Calculated properties

Ag2Sb2MnSe6 (C2/c) by EV93 -> density of states within about 0.4 eV of the Fermi level 0.385 states/eV per atom, spin polarisation near the Fermi level 38.62 %, largest spin moment on one atom 3.864 μB
In3AlP3As (Cm), +2.4% biaxial strain in the (010) plane by DFT-r2SCAN -> lattice constant a 8.472 Å, lattice constant b 8.139 Å, lattice constant c 7.313 Å, density 4.347 g/cm³, mean distance to the nearest neighbour 2.480 Å, shortest distance from Al to its first shell of neighbours 2.399 Å
TaAu5 (P4/mmm) by DFT (LDA) (remark: doubtful: it includes the strain energy of another functional's geometry) -> formation energy -0.07 eV/atom
TiSTe (P3m1) by r²SCAN+D3(BJ) -> volume 23.4 Å³/atom
In2Ga2BAs5 (C2) by BEEF-vdW (remark: doubtful: it includes the strain energy of another functional's geometry) -> energy relative to the I-4m2 order -0.787 meV/atom
MnCo3Pd (Imm2), -1.2% biaxial strain in the (010) plane by MACE-MPA-0 (machine-learned potential) -> volume 12.2 Å³/atom
V5CrFe4 (P4/mmm) by DFT-r2SCAN (remark: doubtful) -> lowest optical phonon at the zone centre (negative if imaginary) 83.66 cm⁻¹
PdP2F12 (P-1) by vdW-DF-cx (remark: doubtful: it includes the strain energy of another functional's geometry) -> formation energy -2.42 eV/atom
Co5Ni2Ge4 (P3m1) by DFT-r2SCAN -> density of states within about 0.4 eV of the Fermi level 0.617 states/eV per atom, spin polarisation near the Fermi level -33.72 %, largest spin moment on one atom 1.939 μB
Ga3Al3Sb2PAs3 (Cm), +1.5% uniaxial strain along [100] by DFT-HSE06 -> volume 24.5 Å³/atom
GdAu2Mg (Fm-3m) by PET-OMat-S (machine-learned potential) (remark: without LO-TO splitting) -> highest zone-center phonon 179 cm-1
Ti4FeRh (P4/mmm), -1.5% uniaxial strain along [110] by MS-PBEl -> density of states within about 0.2 eV of the Fermi level 0.776 states/eV per atom, energy relative to the unstrained cell 2.659 meV/atom, uniaxial stress, positive in tension -2.803 GPa
bismuth disulfide (BiS2) (C2/m), at 4 GPa by DFT-r2SCAN (remark: doubtful) -> hole mass (harmonic mean over directions) 0.319 m_e
Sc3Co2Al4 (P-6), no spin by DFT-r2SCAN -> lattice constant a 7.292 Å, lattice constant c 3.195 Å, density 4.071 g/cm³, mean distance to the nearest neighbour 2.540 Å
AlCoNiCu (Pmmm) by DFT-PBEsol -> magnetic moment 0.18 μB/atom
Cu2AlBS4 (C2) by DFT-r2SCAN -> onset of strong absorption (10 per μm) 3.207 eV, reflectance at 589 nm 23.10 %, refractive index at 589 nm 2.851, extinction coefficient at 589 nm 0.000, refractive index at 193 nm 2.664, extinction coefficient at 193 nm 1.101